crystal & symmetry & system & theory & result \\
\hline
tetragonal NaCuO & I4/mmm & cadmium substitutional on copper (Cd(Cu)), 1 in 12 & PBEsol & unit cell dimension a 8.865 Å; cell length c 4.676 Å; doped-site bond distance d_avg, averaged over the 2 nearest neighbours 2.185 Å; ΔV/V (per-atom volumes) 2.285 % \\
trigonal LiAg₂ & P3̄m1 & copper substitutional on lithium (Cu(Li)), 1 in 9 & PBE & unit cell dimension a 2.923 Å; cell length c 6.845 Å; doped-site bond distance d_avg, averaged over the 12 nearest neighbours 2.805 Å; ΔV/V (per-atom volumes) -0.668 % \\